First-principles data

Crystal  Symmetry  Method  Magnetic moment [μB per atom]
tetragonal SrAg5In  I-4m2, no. 119  DFT-r2SCAN  0.00
Ca6PbSBr6Cl6  R-3  DFT-r2SCAN  0.00